[r2SCAN] TaNbO5 (Cc), at 300 K: third- to second-order force ratio F3/F2 in percent at classical thermal displacements = 14, four-phonon share of heat-carrying phonon scattering in per cent = 10, percentage of lattice thermal conductivity from wave-like tunnelling = 19
[r²SCAN+rVV10] Hg3Te2Br2 (I213): isochoric specific heat capacity (298 K) = 0.169 kJ/(kg K)
[r2SCAN] monoclinic Ni3Sn4 (C2/m), Ni 2p core level, reference: NiAl, in space group 221: BE relative to EF = 852.53 eV, core-electron binding energy shift (ΔCEBE) = -0.27 eV, initial-state shift = -0.24 eV, final-state part of the XPS binding energy shift = -0.03 eV
[r2SCAN] tetragonal Sr3GeO5 (P4/ncc), evaluated at temperature T = 300 K: third- to second-order force ratio F3/F2 in percent at classical thermal displacements = 16, four-phonon share of heat-carrying phonon scattering in per cent = 14, percentage of lattice thermal conductivity from wave-like tunnelling = 26
[r²SCAN with spin–orbit coupling] chalcopyrite-ordered GaSb0.5As0.5, holes (remark: The undoped crystal's own electrons and holes change the coefficient by 10 μV/K or more up to 10¹⁸ per cm³ at 900 K, and the second set's often at heavier doping and lower temperature too. Those values hang on the gap, and on giving electrons and holes the same relaxation time. r2SCAN usually makes a gap too narrow. HSE06 gives these bands a gap of 0.97 eV): Seebeck coefficient α for a doping density of 1e+18/cm³ at 300 K = 403 uV/K, Seebeck coefficient α for a doping density of 1e+19/cm³ at 300 K = 219 uV/K, Seebeck coefficient α for a doping density of 1e+20/cm³ at 300 K = 81 uV/K, Seebeck coefficient α for a doping density of 1e+21/cm³ at 300 K = 31 uV/K
[r²SCAN+rVV10 and r²SCAN] orthorhombic dipotassium trisulfide (Cmc21): centre wavenumber of the strongest Raman band = 462 1/cm, area percentage of the strongest Raman peak = 35, Raman efficiency of the strongest peak = 1800 ×10⁻⁹ per cm per sr, total Raman efficiency S_tot = 5100 ×10⁻⁹ per cm per sr, mean optical dielectric constant = 3.87
[r2SCAN] AgSiF6 (P-1): average phonon frequency of the Ag atoms = 141 1/cm, average phonon frequency of the Si atoms = 540 1/cm, average phonon frequency of the F atoms = 353 1/cm
[r²SCAN+rVV10] Ag2HgSiSe4 (I-42m): energy above the ground-state hull = 29 meV/atom, atomisation energy per atom = 3.13 eV atom⁻¹, density = 6.21 g/cm³, formation energy per atom including spin-orbit coupling = -0.288 eV atom⁻¹